Within r²SCAN, La2Ni2GeAs (#187) is found to have a shear elastic modulus of 39.4 GPa, a tensile modulus of 104 GPa, a Poisson's ratio of 0.32, a crystallographic density Dx of 7.18 g/cc, an incompressibility K of 97.1 GPa and a universal anisotropy index A^U of 0.15.
BaHg2F6 (#162) was studied in r²SCAN, where its m* of holes parallel to the (001) plane equals 6.8 mₑ and its mh* along c equals 20 mₑ.
Na3Y3PuSe8 (#166) was studied in r2SCAN+rVV10, where its atomic volume equals 27 Å³ per atom.
Within r2SCAN+rVV10, C14H18Br4GeN2 (#64) is found to have a mean atoms-in-molecules (AIM) charge on N of -1.39 e, a mean atoms-in-molecules (AIM) charge on H of 0.07 e, a mean atoms-in-molecules (AIM) charge on Ge of 1.73 e, a mean atoms-in-molecules (AIM) charge on C of 0.14 e and a mean atoms-in-molecules (AIM) charge on Br of -0.51 e.